Calculated properties

| formula | symmetry | case | method | result | observed |
|---|---|---|---|---|---|
| BeGeN2 | I-42d | carriers: holes | a thermal average over PBEsol's bands (fitted to HSE06's, with spin-orbit coupling) | m*_h,cond (HSE06 bands) 0.850 m0 | - |
| Zr3Mg4Y | #229 | (310) surface | DFT-r2SCAN | surface formation energy 1.3 J m⁻² | - |
| ordered AgIn0.5Al0.5O2 | #164 | - | strained cells' levels (r2SCAN, without spin-orbit coupling) | DP constant for holes 3.4 eV | - |
| Li5Be2Si2 | P-3m1 | - | DFT-r2SCAN | magnetic moment per atom 0.0 μ_B/atom | - |
| Bi4Ga4CdS | #160 | - | r2SCAN+rVV10, with independent particles | optical constant k of the film at 193 nm 2.10; film refractive index at 193 nm 0.96; thickness needed to block 193 nm light to OD 3 54 nm | - |
| Cr2NiO7 | #4 | - | r2SCAN+U | calculated smallest direct band-gap energy E_g,dir 2.38 eV | - |
| BiSnRb | #122 | - | Boltzmann equation in r2SCAN | Wigner coherence term as a fraction of the total lattice thermal conductivity at room temperature (r2SCAN, Boltzmann transport) 20.15 %; max/min LTC anisotropy at room temperature (DFT-r2SCAN + BTE) 1.05; minimum principal component of κ_ph(300 K) from the BTE at the r²SCAN level 0.28 W m⁻¹ K⁻¹; mean ratio of phonon line width to phonon frequency at room temperature (DFT-BTE, r2SCAN) 4.36 %; average κ_L (r2SCAN, 300 K) 0.28 W m⁻¹ K⁻¹ | - |
| ordered Hg0.5Cd0.25Zn0.25Se0.25S0.75 | #25 | - | r2SCAN+rVV10 | magnetic moment per atom 0.0 μ_B/atom | - |
| ReP3 | Pnma | - | DFT-r2SCAN | ρ 7.47 g/cm³; formation energy ΔE_cp relative to the most competing phases 13 meV atom⁻¹; E_coh 4.80 eV per atom | ReP3 (phase not stated): density 7.3 g/cm³ (pycnometer) |
| Ti5V2O13 | P-1 | temperature: 300 | r2SCAN+U | r2SCAN+U BTE 4ph share of heat-carrying phonon scattering at room temperature 9.8 %; Λ_50 (r2SCAN+U phonon BTE, 300 K) 24.9 nm | - |
| Al2MnMgO6 | #146 | temperature: 300 | Boltzmann equation in PET-OMat, on a structure that the potential relaxed and DFT didn't | κ_C/(κ_P + κ_C) at room temperature (phonon BTE, ML potential) 2.00 %; 4-phonon scattering normalised by total scattering for heat-transporting modes at room temperature (phonon Boltzmann equation, MLFF) 3.0 %; phonon MFP at 50% of cumulative κ_L at room temperature from the Boltzmann transport equation with an MLIP 40.7 nm; κ_ph(300 K) along a from Boltzmann transport with a machine-learned force field 18.35 W m⁻¹ K⁻¹; MLIP-based phonon thermal conductivity in the b direction at room temperature from Boltzmann transport theory 18.35 W m⁻¹ K⁻¹; lattice thermal conductivity along the c axis at room temperature (BTE, MLIP) 17.61 W m⁻¹ K⁻¹ | - |
| Al3Be4Y4Si | #187 | - | DFT-r2SCAN | bulk modulus 80 GPa | - |
| Cu6HfTaTe7I | R3m | - | DFT-r2SCAN | calculated bandgap energy 1.4 eV | - |
| Ru2Zr3Y2 | #15 | (311) surface | DFT-r2SCAN | surface formation energy 1.4 J m⁻² | - |
| Pd2S3 | Pmmn | - | G₀W₀@r2SCAN | n-type Fermi surface complexity factor N_v*K* from G0W0 2.1; electron effective mass m* from single-shot GW along the axis of smallest mass 0.95 m0; maximum eigenvalue of the G0W0 electron effective mass tensor 2.30 m0; assured G₀W₀ conduction-band complexity factor 2.1; assured G0W0 electron DOS effective mass 2.19 m0 | - |
| WNbKO6 | #216 | - | r2SCAN+U | average volume per atom 13 Å^3/atom | - |
| NbRuN | #129 | - | DFT-r2SCAN | G-modulus 155 GPa; modulus of elasticity 397 GPa | - |
| ScHfTiB6 | P-6m2 | spin-orbit: if heavy | the Boltzmann equation for a metal (on r2SCAN's electron-phonon coupling, with PBEsol's spin-orbit correction) | intrinsic (phonon-limited) resistivity ρ_e-ph at room temperature (r²SCAN plus SOC correction, if any) 6.75 micro-ohm cm; ρ_ph(300 K) along the best-conducting direction (r2SCAN, SOC-corrected where applicable) 6.34 micro-ohm cm; maximum-to-minimum directional resistivity ratio from r2SCAN with any spin-orbit coupling correction 1.22; r2SCAN electron mean free path at room temperature, including any spin-orbit correction 21.8 nm; r2SCAN Drude scattering time τ of electrons at room temperature, including any SOC correction 27.3 fs; ρ(300 K) for 8 nm × 8 nm wire (r2SCAN, SOC-corrected where applicable) 20.2 micro-ohm cm | - |
| Ac3ThBi4 | R-3m | - | DFT-r2SCAN | ΔE_f -1.2 eV per atom | - |
| TaAlBa2O6 | #225 | (110) surface | DFT-r2SCAN | ionization energy 6.0 eV | - |
| Zn2BeGeP2Se2 | #115 | temperature: 300 | Boltzmann equation in PET-MAD, on a structure that the potential relaxed and DFT didn't | κ_C/(κ_P + κ_C) at room temperature (phonon BTE, ML potential) 0.24 %; 4-phonon scattering normalised by total scattering for heat-transporting modes at room temperature (phonon Boltzmann equation, MLFF) 7.8 %; phonon MFP at 50% of cumulative κ_L at room temperature from the Boltzmann transport equation with an MLIP 271.8 nm; κ_ph(300 K) along a from Boltzmann transport with a machine-learned force field 34.18 W m⁻¹ K⁻¹; MLIP-based phonon thermal conductivity in the b direction at room temperature from Boltzmann transport theory 34.18 W m⁻¹ K⁻¹; lattice thermal conductivity along the c axis at room temperature (BTE, MLIP) 21.73 W m⁻¹ K⁻¹ | - |
| LaB | #166 | - | r2SCAN+rVV10 | ΔE_f -0.3 eV per atom | - |
| Be3SeS2 | #9 | - | Boltzmann equation in r2SCAN | max/min LTC anisotropy at room temperature (DFT-r2SCAN + BTE) 1.14; minimum principal component of κ_ph(300 K) from the BTE at the r²SCAN level 49.75 W m⁻¹ K⁻¹; mean ratio of phonon line width to phonon frequency at room temperature (DFT-BTE, r2SCAN) 0.31 %; average κ_L (r2SCAN, 300 K) 53.7 W m⁻¹ K⁻¹ | - |
| InRuNbMg | #216 | - | QSGW with the vertex | vertex-corrected QSGW band gap 0.68 eV; E_g^dir (QSGW + vertex) 1.15 eV | - |
| AlCo2Ge | #225 | - | DFT-r2SCAN | magnetic moment per atom 0.3 μ_B/atom | - |
| Tb3Au5Zn6 | Immm | - | DFT-r2SCAN | plasma energy ħω_p (r2SCAN) 4.37 eV; r2SCAN square-wire resistivity ρ (w = 8 nm, T = 300 K) 30.0 micro-ohm cm; phonon contribution to the resistivity at 77 K (Ziman formula, r2SCAN meta-GGA) 7.68 micro-ohm cm; Drude momentum relaxation time at room temperature calculated with r²SCAN 7.3 fs; temperature coefficient of resistivity (TCR) due to electron-phonon scattering at room temperature, calculated with r2SCAN 0.342 % per K; ratio of the resistivity along the least conductive direction to that along the most conductive 2.65 | - |
| ordered KAs0.5P0.5 | #19 | temperature: 600, bands: hse06, carriers: electrons, doping: 19 | strained cells' levels (r2SCAN, without spin-orbit coupling) | electron DP constant 1.7 eV | - |
| Ni3Sb | #139 | - | DFT-r2SCAN | magnetic moment per atom 0.0 μ_B/atom | - |
| Ag2Li4Te3 | #164 | - | r2SCAN+D4 | ρ 4.98 g/cm³; formation energy ΔE_cp relative to the most competing phases 19 meV atom⁻¹ | - |
| AlCu2LiS4 | #82 | - | DFT-r2SCAN | G-modulus 16 GPa; modulus of elasticity 44 GPa | - |
| ordered Na0.5Li0.5N3 | #62 | - | r2SCAN+rVV10 | average volume per atom 13 Å^3/atom | - |
| Ta3C2 | #164 | - | DFT-r2SCAN | average volume per atom 13 Å^3/atom | - |